Computed values

A Ga_Ge center in perovskite-type cadmium metagermanate (1 in 8) was studied in GGA-PBEsol (remark: doubtful), where its net spin magnetization integrated over the cell equals 0.393 μB and its maximum local spin moment equals 0.019 μB.